DFT results

formula; symmetry; system; method; remark; result
amorphous In-Ga-Zn-O (In:Ga:Zn = 1:4:1); -; "O atom (neighbours Ga at 1.83 Å (which has 5 O), Ga at 1.93 Å (6 O), Zn at 2.10 Å (4 O), Ga at 2.12 Å (5 O); 3.88 Å from the defect) at an O vacancy (charge +2; the missing O was bonded to 1 In, 1 Ga and 1 Zn; nearest metals Zn at 2.2 Å, In at 2.4 Å, Ga at 2.7 Å, Ga at 3.2 Å and Ga at 3.8 Å)"; HSE06 on r2SCAN geometries; "such values missed their lab check; a learned potential made the glass; the sign means little, as η is near 1"; "quadrupole coupling C_Q of ¹⁷O -3.52 MHz; field-gradient asymmetry η 0.88"
Ir(100) with adsorbed CHC(O)CCO; -; -; rev-vdW-DF2; -; "net Bader charge on the adsorbate -0.64 e; work function change on adsorption (one adsorbate per 1.19 nm²) 0.58 eV; highest harmonic wavenumber of the adsorbate 2979 cm-1"
2H-aluminum nitride; -; V_Al-S_N associate, spin-3/2 center with charge +1, near-Cs symmetry; PBEsol on HSE06 geometries; the ground state is unsure; "net spin on all the Al atoms 0.11 electrons; net spin on all the N atoms 2.67 electrons; net spin on all the S atoms 0.22 electrons"
4H-silicon carbide; -; Mg_Si-B_Si associate, both defects at cubic (k) sites of the Si sublattice, net magnetic moment 2 μB when the charge is -1 and 1 μB when it is -2; r2SCAN meta-GGA; "the spin is unsure; such energies were too low in their lab check"; "vertical emission energy if radiative (electron capture at charge -1) 1.55 eV; vertical photoionization energy (electron release from charge -2) 2.03 eV; vertical emission energy if radiative (hole capture at charge -2) 0.58 eV; vertical photoionization energy (hole release from charge -1) 1.06 eV"
reaction Ru(cymene)(chd)* + O* → Ru(chd)* + cyclo[C(CH(CH3)2)CHCHC(CH3)(O)CHCH]* on Ru(10-15) precovered with 5.9 O per nm²; -; 1.69 nm² cell, chd: 1,3-cyclohexadiene, cymene: p-cymene; rev-vdW-DF2; "this method missed its lab check on clean surfaces' barriers; the layer rearranges into a higher form than its reference, and a lower one may exist; an adsorbate's ring lies on the surface, and has nearly left its metal; an adsorbed state may be short-lived; it may split as it lands; the search may have missed a lower arrangement of the layer; an earlier saddle may be higher"; activation barrier from the separately adsorbed reactants 2.08 eV
amorphous InGaZnO4; -; "Ga atom (bonded to 4 O; 3.96 Å from the defect) at an O vacancy holding one H (charge -1; as H on metal; the missing O was bonded to 2 In, 1 Ga and 1 Zn; nearest metals In at 1.8 Å, Zn at 1.9 Å, Ga at 2.3 Å, In at 2.6 Å and Zn at 3.0 Å)"; r2SCAN meta-GGA; "such values missed their lab check; a learned potential made the glass; it may ionize in a larger cell; metals trap two of the electrons, and in HSE06 such forms are almost never as stable as charge +1"; "quadrupole coupling C_Q of ⁷¹Ga 26.3 MHz; field-gradient asymmetry η 0.86"
a-InGaO (In:Ga = 1:1); -; "O atom (bonded to 1 In and 2 Ga; 2.94 Å from the defect) at an O vacancy holding one H (charge -1; as H on metal; the missing O was bonded to 1 In and 2 Ga; nearest metals Ga at 1.7 Å, In at 2.0 Å, Ga at 3.0 Å, Ga at 3.5 Å and Ga at 3.5 Å)"; HSE06 on r2SCAN geometries; "such values missed their lab check; a learned potential made the glass; it may ionize in a larger cell; metals trap two of the electrons, and in HSE06 such forms are almost never as stable as charge +1; includes a lasting rearrangement of the glass"; quadrupole coupling C_Q of ¹⁷O -2.33 MHz
hexafluorobutadiene adsorbed on hydroxylated β-Ga2O3(010), with 5.8 terminal OH and 5.8 bridging OH per nm²; -; molecular adsorption, coverage 0.73 nm⁻²; r2SCAN+rVV10; -; "shortest hydrogen bond (O-H···F, from the surface's H to the acceptor) 2.12 Å; largest change in C-F bond length on adsorption 0.021 Å"
GaF₃ + HBr → GaBrF₂ + HF (gas-phase protonolysis); -; -; collision theory for hard spheres 5 Å across; "not checked against measurements; no saddle was found, and the real rate may be far lower"; "log10 of an upper bound on the rate constant in cm³ molecule⁻¹ s⁻¹ (100 °C, high-pressure limit) -9.5; log10 of an upper bound on the rate constant in cm³ molecule⁻¹ s⁻¹ (200 °C, high-pressure limit) -9.5; log10 of an upper bound on the rate constant in cm³ molecule⁻¹ s⁻¹ (300 °C, high-pressure limit) -9.4; log10 of an upper bound on the rate constant in cm³ molecule⁻¹ s⁻¹ (400 °C, high-pressure limit) -9.4"
a-InGaO (In:Ga = 2:1); -; "O atom (neighbours Ga at 1.88 Å (which has 4 O), In at 2.22 Å (5 O), In at 2.26 Å (5 O); 3.93 Å from the defect) at an O vacancy holding one H (charge +1; as H on metal; the missing O was bonded to 4 In; nearest metals In at 2.0 Å, In at 2.3 Å, In at 2.4 Å, In at 2.5 Å and In at 3.3 Å)"; HSE06 ΔSCF on r2SCAN geometries; "not checked against measurements; a learned potential made the glass; includes a lasting rearrangement of the glass; without the cell's charged background, about 0.2 eV higher per unit of positive charge"; core-level O 1s binding-energy shift (relative to its element's mean in the defect-free film) -0.33 eV
Mn replacing Ni at the Σ5 (210) symmetric tilt boundary about [001] in fluorite-structured NiSi₂; -; on the most open Ni site of the GB, 1 solute/1.30 nm²; r2SCAN meta-GGA; not checked against measurements; segregation energy from a substitutional site in bulk NiSi2 (negative if bound) 0.16 eV
the reaction Al(CH3CH(CH2)CH3)2F* → Al(CH3CH(CH2)CH3)2* + F* on Al-terminated NiAl(100); -; -; harmonic transition-state theory on r2SCAN+rVV10//rev-vdW-DF2; the same calculation in rev-vdW-DF2 missed its lab check on barriers; "log10 of the forward rate constant in s⁻¹ (200 °C) 6.5; log10 of the forward rate constant in s⁻¹ (300 °C) 7.6; log10 of the forward rate constant in s⁻¹ (400 °C) 8.4; log10 of the backward rate constant in s⁻¹ (300 °C, per site at unit coverages) 7.8; log10 of the reaction probability per collision from the gas (300 °C) 0.0"
amorphous Ga-Zn oxide (Ga:Zn = 2:1); -; "O atom (bonded to 2 Ga and 1 Zn; to 2 Ga without the defect; 3.67 Å from the defect) at an O vacancy with one H 3.6 Å away (charge -1; as H on metal; the missing O was bonded to 2 Ga and 1 Zn; the metals nearest to the vacant site are Ga at 1.5 Å, Ga at 1.6 Å, Zn at 2.1 Å, Ga at 3.2 Å and Ga at 3.2 Å)"; r2SCAN meta-GGA; "such values missed their lab check; a learned potential made the glass; metals trap two of the electrons; includes a lasting rearrangement of the glass"; "quadrupole coupling C_Q of ¹⁷O -5.08 MHz; field-gradient asymmetry η 0.30"
clean Ag(111); -; ordered monolayer of the thiol C12H23F3S (R-SH → RS* + ½ H2, R = 12,12,12-trifluorododecyl), 3.97 × 10¹⁴ molecules/cm², 2 per cell; rev-vdW-DF2; "this kind of calculation missed its lab check; without the metal adatoms that real thiolates bind; such changes were mostly too negative"; change in work function on coating 0.41 eV
cobalt metal (Co); Fm-3m, no. 225; C-O interstitial pair, 108-site supercell, 2.58 Å separation, 2 shared host neighbours, C coordinated by 6 Co and O by 6 Co, antiparallel moments; r2SCAN meta-GGA; -; "change in the relaxation volume on pairing 0.2 Å³; largest displacement of a host atom 0.22 Å; Bader charge of C -0.95 e; shortest C-Co distance 1.85 Å; Bader charge of O -1.15 e; shortest O-Co distance 1.91 Å"
the gas-phase reaction MoCl5 + Si(OCH3)(OSiH3)3 → Mo(CH3O)Cl4 + SiCl(OSiH3)3; -; "second reactant: a molecular model of a methoxy group; surface modeled: silica"; ωB97M-V//ωB97X-D3(BJ); not checked against measurements; "Gibbs energy of reaction at 100 °C and 1 bar -30.7 kJ/mol; Gibbs energy of reaction at 200 °C and 1 bar -30.9 kJ/mol; Gibbs energy of reaction at 300 °C and 1 bar -31.2 kJ/mol; Gibbs energy of reaction at 400 °C and 1 bar -31.4 kJ/mol"